Simulation summary

According to r²SCAN+rVV10, Ag2CdSiSe3S [Cm] has a conduction-band effective mass of 0.16 m0.